Computed values

ordered Ge1.5Si1.5N4 (R3) was studied in PBE, where its cell parameter a equals 9.440 Å and its cell length c equals 5.796 Å.

Mn2FeNi (P4/mmm) was studied in LDA, where its DOS near EF (about ±0.2 eV) equals 1.331 states/eV per atom, its mean Fermi velocity ⟨vF⟩ equals 2.075 10⁵ m/s, its spin polarization near the Fermi level equals 14.92 % and its largest on-site spin moment equals 2.422 μB.

Within LDA, a (010) slab of ordered NiGe0.5Si0.5 (Pmc2_1) (5.7 Å film) (remark: doubtful: it includes the strain energy of another functional's geometry) is found to have an E_surf of 2.39 J m⁻².

A (11-20) slab of K2Pb2PSb (P3m1) (8.9 Å film) was studied in LDA, where its VBM depth below vacuum equals 3.83 eV.